First-principles data

Within r²SCANh, Ag15ScInP15N32 (space group I-4) is found to have a theoretical band-gap energy of 2.86 eV.